With DFT-r2SCAN, we obtain for rhombohedral CaMg₂Au₂Al₂ (R3̄m) an interband ε2 at 0.5 eV of 38, an interband ε2 at 0.75 eV of 36, an interband ε2 at 1 eV of 29, an interband ε2 at 1.25 eV of 18, an interband ε2 at 1.5 eV of 9.7 and an interband ε2 at 2 eV of 6.3.
Calculations on orthorhombic Ba₆InGe₂ (Immm) with DFT-r2SCAN yield a magnetization M of 0.22 Bohr magnetons per atom.
Calculations on hexagonal La₅Pb₃S (P6₃/mcm) with DFT-r2SCAN yield a formation enthalpy of -1.22 eV atom⁻¹.
With DFT-r2SCAN, we obtain for tetragonal CeOS (P4/nmm) a Ce 5d orbital occupancy per atom of 1.6, an occupied Ce 5d band center relative to the valence band maximum of -3.86 eV, a Ce 4f orbital occupancy per atom of 0.9, an occupied Ce 4f band center relative to the valence band maximum of -1.99 eV, an O 2p orbital occupancy per atom of 4.6 and an occupied O 2p band center relative to the valence band maximum of -3.83 eV.
With DFT-r2SCAN, we obtain for rhombohedral KRaYB₆O₁₂ (R3) a DOS effective mass md* of the conduction band of 0.54 m₀, an electron effective density of states (Nc) at 300 K of 9.9e+18 cm⁻³, a splitting between the lowest and second-lowest conduction bands of 1.19 eV, a hole effective mass of 9.6 m₀, a hole density-of-states effective mass of 16 m₀ and an effective density of states at the valence band edge at 300 K of 1.7e+21 cm⁻³.
Calculations on tetragonal NiZnGa (P4₂/mmc) with DFT-r2SCAN (remark: metallic, and in good metals electrons carry most of the heat) yield an electronic thermal conductivity κe at 300 K estimated using the Wiedemann-Franz law of 100 W/(m·K), a B/G ratio of 2.09, a speed of longitudinal sound waves of 5.18 km/s, a shear-wave speed cs of 2.80 km/s, a Debye-averaged speed of sound of 3.13 km/s, a T_Debye of 380 K and a glass limit of κ_lat of 1.0 W/(m·K).
Calculations on monoclinic Y₂NiMnO₆ (C2/m) with r2SCAN+U yield a dNN(Mn–O) of 1.89 Å, a dNN(Ni–O) of 2.00 Å and a dNN(Y–O) of 2.22 Å.
Calculations on tetragonal Tl₂ZnGeTe₄ (I4̄2m) with r2SCAN+rVV10 shifted to the HSE06 gap yield a calculated energy difference ΔE (absorption onset minus band gap) of 0.48 eV, a direct absorption onset at α = 10 μm⁻¹ of 1.75 eV, an α at 589 nm (direct transitions only) of 20 per μm and a theoretical maximum power conversion efficiency of a 0.5 μm thick solar cell from direct absorption of 15.5 %.
Calculations on skutterudite LaRu₄Sb₁₂ with DFT-r2SCAN yield a g(EF) of 0.49 per eV per atom.
Calculations on orthorhombic Ba₃Sr₄In₄ (Immm) with DFT-r2SCAN (remark: metallic, and in good metals electrons carry most of the heat) yield a B/G ratio of 2.55, a speed of longitudinal sound waves of 2.67 km/s, a shear-wave speed cs of 1.35 km/s, a Debye-averaged speed of sound of 1.52 km/s, a T_Debye of 129 K and a glass limit of κ_lat of 0.25 W/(m·K).
With r2SCAN+rVV10, we obtain for orthorhombic Ca₃BiTe (Cmce) a mean Bader atomic volume of calcium of 16.6 Å3, a mean Bader atomic volume of bismuth of 58.9 Å3 and a mean Bader atomic volume of tellurium of 48.6 Å3.
Calculations on monoclinic Ag₅BrCl₅ (C2/m) with DFT-r2SCAN yield an EFG tensor eigenvalue Vzz for Br of -16.7 ×10²¹ V/m², an EFG asymmetry parameter η at the Br site of 0.05, a size of the Br NMR quadrupolar coupling CQ of 124 MHz and a Br NQR frequency ν_NQR (highest line) of 62.2 MHz.
Calculations on tetragonal NiPt₆Au (P4/mmm) with DFT-r2SCAN yield a Ni 3d orbital occupancy per atom of 8.7, a Ni 3d-band center vs. EF (occupied states) of -2.10 eV, a Pt 5d orbital occupancy per atom of 9.0, a Pt 5d-band center vs. EF (occupied states) of -3.34 eV, an Au 5d orbital occupancy per atom of 9.7 and an Au 5d-band center vs. EF (occupied states) of -4.44 eV.
With DFT-r2SCAN, we obtain for orthorhombic BiCuS₃ (Pnma) an EFG tensor eigenvalue Vzz for Bi of -22.0 ×10²¹ V/m², an EFG asymmetry parameter η at the Bi site of 0.29, a size of the Bi NMR quadrupolar coupling CQ of 224 MHz, a Bi NQR frequency ν_NQR (highest line) of 37.1 MHz, an EFG tensor eigenvalue Vzz for Cu of -5.48 ×10²¹ V/m² and an EFG asymmetry parameter η at the Cu site of 0.64.
With GW (G0W0 from r2SCAN), we obtain for orthorhombic VOCl (Pmmn) a calculated electronic band gap of 2.19 eV. In experiments on it, the band gap is 2.0 eV (bulk).
Calculations on monoclinic MnSbPoO₆ (Cc) with r2SCAN+U yield an E_VBM − E_VBM(opposite spin) of 0.80 eV and a spin splitting between the conduction band edges of 0.96 eV.